## amorphous Ga2O3, Ga atom (with a share of the trapped electrons; neighbours O at 1.88, 1.90 and 1.94 Å; nearest metal Ga at 2.37 Å; 1.02 Å from the defect) at an O vacancy with one H 3.0 Å away (charge -1; as H on metal; the missing O was bonded to 3 Ga; the metals nearest to the vacant site are Ga at 1.0 Å, Ga at 1.8 Å, Ga at 2.5 Å, Ga at 3.0 Å and Ga at 3.2 Å)
DFT-r2SCAN results
remark: such values missed their lab check; a learned potential made the glass; metals trap two of the electrons; includes a lasting rearrangement of the glass
⁷¹Ga quadrupolar coupling constant C_Q: -24.9 MHz
asymmetry parameter η of the electric field gradient tensor: 0.74

## amorphous In-Zn mixed oxide with a molar In-to-Zn ratio of 1:5, O atom (bonded to 1 In and 3 Zn; 3.13 Å from the defect) at an O vacancy (charge 0; the missing O was bonded to 1 In and 3 Zn; nearest metals Zn at 1.5 Å, Zn at 2.0 Å, Zn at 2.4 Å, In at 2.5 Å and Zn at 3.1 Å)
DFT-r2SCAN results
remark: such values missed their lab check; a learned potential made the glass
¹⁷O C_Q: 1.99 MHz
asymmetry parameter η of the electric field gradient tensor: 0.49

## amorphous InGaZnO₄ surface with 6.9 OH groups per nm², loss peak (mostly the O-H stretch of OH bonded to Ga) in the infrared difference spectrum (after less before, reacting groups only, field normal to the surface, 20 cm-1 line width) of the step O-SiH3* + H2O → O-SiH2(OH)* + H2 (earlier: SiH3(NiPr2) binds at O-H and loses NiPr2 as HNiPr2), 1.2 nm² cell
r2SCAN+rVV10 results
remark: not checked against measurements; one small patch, and a learned potential made the glass; the product may have lower forms
lost infrared intensity, normalised to one cell and quoted for a single line of matching height: 2.5 km/mol

## one S atom on free-standing monolayer h-BN with a vacancy cluster of one N and its three nearest neighbours, at the transition state for passing through
r2SCAN+rVV10 results
remark: bonds of the sheet break open; the top is no saddle, but the path's highest minimum
total spin moment M_s: 0.00 μ_B
largest antiparallel local magnetic moment (magnitude, within the PAW sphere): 0.51 μ_B
largest per-atom magnetic moment, absolute size within its PAW sphere: 0.54 μ_B

## acid dissociation [Hg(C₂HO₄)(H₂O)₅]⁺ ⇌ [Hg(C₂O₄)(H₂O)₃] + 2 H₂O + H⁺ in water, ligand, in any protonation state: oxalate
ωB97M-V/SMD//B3LYP-D4 with no outer waters and a literature proton hydration energy results
remark: this method missed its lab check; the method's mean absolute error on like measurements is 4.1 log units
negative base-10 logarithm of the acid dissociation constant at 25 °C: -2.6
standard Gibbs free energy change for the reaction at 25 °C: -15.0 kJ mol⁻¹

## amorphous In-Ga mixed oxide with a molar In-to-Ga ratio of 2:1, In atom (bonded to 6 O; to 7 O without the defect; 2.41 Å from the defect) at an O vacancy (charge +2; the missing O was bonded to 4 In; nearest metals In at 2.1 Å, In at 2.2 Å, In at 2.4 Å, In at 2.7 Å and In at 3.2 Å)
HSE06 on r2SCAN geometries results
remark: such values missed their lab check, which had only other elements; a learned potential made the glass
¹¹⁵In NMR quadrupolar coupling parameter C_Q: -188 MHz

## V_Si near the interface of SiO₂ on the 4H polytype of SiC, (11̄00) face, 0.2 Å into the 4H-SiC from interface 2, at a site bonded to 3 C + 1 O
TASK results
remark: one site in one model; a metastable level in HSE06; the defect moves or rebonds away from this site; a broken-symmetry spin state; the same calculation in HSE06 missed its lab check
E_t − E_v (0/-1), 4H-SiC: 1.03 eV

## amorphous Ga-Zn mixed oxide with a molar Ga-to-Zn ratio of 5:1, Ga atom (bonded to 4 O; 3.80 Å from the defect) at an O vacancy holding two H (charge +2; as one H on metal and a hydroxyl; the missing O was bonded to 3 Ga; nearest metals Ga at 1.9 Å, Ga at 2.0 Å, Ga at 2.1 Å, Zn at 3.0 Å and Ga at 3.1 Å)
DFT-r2SCAN results
remark: not checked against measurements; a learned potential made the glass; without the cell's charged background, about 0.2 eV higher per unit of positive charge; with the core hole its sign may differ
initial-state chemical shift of the Ga 1s binding energy from its mean in the defect-free film: 0.02 eV
ΔE_B(Ga 1s, initial state) with respect to the same site in the defect-free cell: 0.01 eV

## gas-phase dissociative ionization e⁻ + B(NMe2) → B + NMe2⁺ (rearranged) + 2 e⁻
PBE0-D3(BJ)//ωB97X-D3(BJ) results
remark: not checked against measurements
thermochemical threshold E_th(0 K): 10.99 eV

## β-Ga2O3 (C2/m) with Ce on 1.67% of the Ga sites (6.3×10²⁰ cm⁻³), periodic array of neutral dopants, site beside 6 O, at the undoped r2SCAN lattice, no spin-orbit coupling
LAK on r2SCAN geometries results
remark: the same calculation in HSE06 missed its lab check; dopant states pin the Fermi level, so the carrier count is an estimate
Fermi level position with respect to the valence band edge (E_F − E_v): 3.669 eV
energy upshift ΔE of the fundamental absorption edge: 0.426 eV

## 4H-silicon carbide (space group P6₃mc, #186), complex formed by a C antisite on the Si site and Sc at the Si position, 4H polytype, charge 0, spin 1/2, on the hexagonal site of Si and the quasi-cubic site of Si, about Cs symmetry, nucleus: C with 3 C at 1.41 to 1.55 Å, part of the defect, 2.74 Å from the atom with the most spin
PBEsol on HSE06 geometries results
isotropic HFCC for ¹³C: 11.0 MHz
b(¹³C) (where A∥ = a + 2b): -0.59 MHz
spin density integrated over the atom's Voronoi cell: 0.003 electrons

## aluminum and vanadium co-doped HfO₂, antipolar orthorhombic phase (Pbca), at 6.25% and 6.25% of cation sites, respectively, stress-free, one quasi-random Hf28Al2V2O64 cell
HSE06 on r2SCAN+rVV10 geometries results
remark: not checked against measurements
calculated E_g (counting any defect levels): 3.1 eV

## indium phosphide (InP), P antisite on the In site, charge +1, spin 1/2, about C3v symmetry, nucleus: P with 3 In at 2.56 to 2.57 Å and 1 P at 2.61 Å, with the most spin
DFT-HSE06 results
remark: its structure isn't quite that of the measured centre; the isotropic part lacks core polarization
³¹P isotropic hyperfine interaction a_iso: 767 MHz
anisotropic part of the ³¹P hyperfine tensor, (A∥ − a_iso)/2: 109 MHz

## bare (100) face of MgO, C atom (bonded to 3 H and C; one of 3 alike) of intact adsorbed GaEt3, coverage 0.71 per nm²
HSE06 ΔSCF on r2SCAN+rVV10 geometries results
remark: its lab check passed, but had no case like this
C 1s BE (vs. E_vac of the adsorbate-free surface, one-point calibration to experiment): 289.09 eV

## amorphous Ga-Zn mixed oxide with a molar Ga-to-Zn ratio of 1:2, O atom (bonded to 1 Ga and 3 Zn; 3.21 Å from the defect) at interstitial H (charge +1; as a hydroxyl; nearest metals Zn at 2.2 Å, Ga at 2.5 Å, Zn at 2.5 Å, Zn at 2.9 Å and Ga at 3.0 Å)
LAK on r2SCAN geometries results
remark: such values missed their lab check; a learned potential made the glass
¹⁷O C_Q: -3.26 MHz

## sapphire (alumina), complex formed by La at the Al position and La at the Al position, charge -1, spin 1/2, about C1 symmetry, nucleus: O with 3 Al at 1.81 to 2.01 Å and 1 La at 2.45 Å, 2.45 Å from the atom with the most spin
DD-PBE0 on HSE06 geometries results
¹⁷O A_iso: -55.8 MHz
¹⁷O dipolar hyperfine coupling T (A∥ = a_iso + 2T): -3.57 MHz
electric quadrupole interaction constant eQV_zz/h of O-17: 3.74 MHz
spin density integrated over the atom's Voronoi cell: 0.067 electrons

## a-In–Ga–Zn–O with cation ratio In:Ga:Zn = 1:3:6, O vacancy holding two H (charge +2)
DFT-r2SCAN results
remark: not checked against measurements; a learned potential made the glass; with the core hole its sign may differ; some sites aren't minima in HSE06; some sites include a lasting rearrangement of the glass
1σ scatter of initial-state O 1s core-level binding-energy shifts over 8 sites, each averaged over the O (excluding hydroxyl O) within 4 Å of the defect, with respect to the same atoms in the defect-free structure: 0.03 eV

## amorphous In-Ga mixed oxide with a molar In-to-Ga ratio of 3:1, In atom (neighbours O at 2.03, 2.09, 2.13 and 2.24 Å; nearest metal In at 2.90 Å; 2.02 Å from the defect) at an O vacancy with one H 3.4 Å away (charge 0; as H on metal; the missing O was bonded to 2 In and 1 Ga; the metals nearest to the vacant site are In at 2.0 Å, In at 2.1 Å, In at 3.4 Å, In at 3.5 Å and In at 3.7 Å)
DFT-r2SCAN results
remark: not checked against measurements; a learned potential made the glass; this method's Ga and In couplings were 30 to 70% too small in two measured radicals; the isotropic part lacks core polarization; this form is never the stable one in HSE06
A_iso(¹¹⁵In): 1443 MHz
weakest principal hyperfine coupling to the indium-115 nucleus: 1376 MHz
intermediate-magnitude principal value of the ¹¹⁵In hyperfine tensor: 1384 MHz
largest-magnitude principal value of the ¹¹⁵In hyperfine tensor: 1569 MHz

## gaseous BH(NH2), name: amidohydridoboron
G0W0@ωB97X-D3(BJ)//ωB97X-D3(BJ) results
remark: not checked against measurements
binding energy of occupied level 1, counted from the highest, with levels of like energy grouped: 8.2 eV
binding energy of occupied level 2, counted from the highest, with levels of like energy grouped: 11.7 eV
binding energy of occupied level 3, counted from the highest, with levels of like energy grouped: 13.8 eV
binding energy of occupied level 4, counted from the highest, with levels of like energy grouped: 14.3 eV
binding energy of occupied level 5, counted from the highest, with levels of like energy grouped: 17.8 eV
binding energy of occupied level 6, counted from the highest, with levels of like energy grouped: 18.1 eV

## TiN(100) (bare), band of the umbrella of CH3 bonded to Si (3 modes per cell) at the reacting site after the step SiMe3Cl → SiMe3* + Cl*, 1.2 nm² cell
r2SCAN+rVV10 results
remark: such values missed their lab check in r2SCAN+rVV10; the product may have lower forms
intensity-weighted average harmonic wavenumber: 1294 cm-1
harmonic freq. (deuterated, H → D): 1004 cm-1

## niobium trialuminide (NbAl₃) (space group I4/mmm, #139), Au at the Al position, the lowest of the inequivalent sites
optB86b-vdW on r2SCAN geometries results
remark: not checked against measurements
solution energy of Au relative to bulk Au and bulk Al: 0.20 eV

## [Cu(C₄H₂O₄)(H₂O)₂]⁻ anion in water, T-shaped, singlet, ligand bound by 1 carboxyl O; ligand, in any protonation state: maleate
B3LYP-D4/C-PCM with no outer waters results
Cu–O(carboxyl) bond length: 1.917 Å
r_min(Cu–O_water): 1.971 Å
maximum Cu–O distance to coordinated water: 2.319 Å

## clean m-ZrO₂(1̄11), surface O atom (bonded to 2 Zr, and to B of the adsorbate; level with the adsorbate-free surface's top heavy atom) beside intact adsorbed BCl3, coverage 0.75 per nm²
r2SCAN on r2SCAN+rVV10 geometries results
Bader atomic charge q(O) in the electronic ground state: -1.50 e
q_Bader(O) with the core hole (hole charge included): -0.90 e

## layered hexagonal (held flat) AlN with Li on 8.33% of the cation sites and Hf on 16.7% of the cation sites, stress-free, one quasi-random Al36Hf8Li4N48 cell
r2SCAN+rVV10 results
remark: not checked against measurements
energy relative to the wurtzite-type (B4) structure: 99.3 meV per formula unit

## a free-standing (001) film of 6 cation layers cut from monoclinic (P21/c) Hf0.5Zr0.5O2, Hf and Zr in alternate planes, 2×1 cell, bare, doped with 2 Lu for Hf and 1 O vacancy per 53 Å² cell, dopants in the middle layers
PBEsol on r2SCAN+rVV10 geometries results
remark: not checked against measurements
lutetium dissolution energy (bixbyite Lu₂O₃ in, monoclinic HfO₂ out): 0.531 eV per Lu

## F-43m GaAs containing 6.9×10²⁰ cm⁻³ of B_Ga defects (3.12% of Ga sites), periodic array of neutral dopants, at the undoped r2SCAN lattice, no spin-orbit coupling
HSE06 on r2SCAN geometries results
remark: not checked against measurements
energy shift on doping of the lowest component of the split conduction band minimum: -0.106 eV
spectral weight of the lowest level formed by splitting of the conduction band edge E_c: 89 %
energy shift on doping of the second-lowest component of the split conduction band minimum: 0.321 eV
unfolded spectral weight of the second-lowest component of the split conduction band minimum: 10 %

## thermal ALD of Ru on Ru(101̄5) from Ru(1,3-cyclohexadiene)(CO)₃, followed by CH₃OH, doses: 10 Pa for 2 s then 100 Pa for 10 s, with 5 s purges, chd: 1,3-cyclohexadiene
a mean-field microkinetic model on optB88-vdW//rev-vdW-DF2 (worse than guessing on published processes) results
remark: this model missed its lab check; every site acts as a step edge in the model; the precursor already loosens a ligand as it lands; the model has no sink for the precursor's carbon, so any that stays limits growth; self-limited growth, with solid C favoured; not yet steady
net Ru gain per ALD cycle at a substrate temperature of 100 °C: 0.52 atoms/nm²

## I loss from cyclo[CH(SiI)CHCHCHCH]* to the surface, giving cyclo[CH(Si)CHCHCHCH]* + I*, on Si/Ti-terminated Ti₅Si₃(0001)
harmonic transition-state theory on rev-vdW-DF2 results
remark: this method missed its lab check on barriers; the program warned about an electronic state; no saddle, as the path falls straight to the products
log10 k_b (s⁻¹ per site, unit coverages) at 300 °C: 3.1

## platinum (Pt) (space group Fm3̄m, #225), Ar interstitial defect, most stable site, Ar takes a site of Pt and pushes that atom out, Ar next to 13 Pt, host Pt displaced off the lattice sites, Ar taken from Ar gas
r2SCAN+rVV10 on rescaled r2SCAN geometries results
remark: not checked against measurements; run without spin, though r2SCAN would give the crystal moments; the small cell strains the interstitial, raising its energy
solution energy without ZPE correction: 10.71 eV
solution energy E_sol with r²SCAN ZPE: 10.76 eV

## cubic yttrium oxide, Si at the Y position, charge 0, spin 1/2, on the Y site with 6 O at a mean 2.28 Å, about C1 symmetry, nucleus: O with 4 Y at 2.21 to 2.30 Å, 4.17 Å from the atom with the most spin
PBEsol on HSE06 geometries results
remark: this charge is never the stable one
¹⁷O A_iso: -12.4 MHz
¹⁷O dipolar hyperfine coupling T (A∥ = a_iso + 2T): -1.96 MHz
spin density integrated over the atom's Voronoi cell: 0.051 electrons

## α-cristobalite SiO₂(101) surface with 4.9 single silanol groups per nm², band of the bend of OH bonded to Si (the highest in wavenumber of 6 such; one mode per cell) at the reacting site before the step Si-O-H* + HfCl4 → Si-O-HfCl3* + HCl (earlier: SiCl4 binds at O-H and loses Cl as HCl, then H2O replaces the grafted group's Cl with OH, releasing HCl (three times)), 1.6 nm² cell
DFT-PBEsol results
remark: such values missed their lab check in r2SCAN+rVV10
harmonic frequency: 1309 cm-1

## Si-N bond-breaking reaction in wet etching of silicon nitride (modeled as a SiF₃-NHSiH₃ cluster) by aqueous HF₂⁻ with NH₄⁺, 3 further explicit waters, etchant at 1 mol/L, its parts already together, associative path
PBE0-D3(BJ)/SMD//B3LYP-D4 results
remark: this method missed its lab check
relative Gibbs energy of intermediate 4 (adduct, 25 °C, separated reactants taken as zero): -43.3 kJ mol⁻¹
ΔG(TS5, Si-N breaking) at 25 °C relative to separated reactants: -13.1 kJ mol⁻¹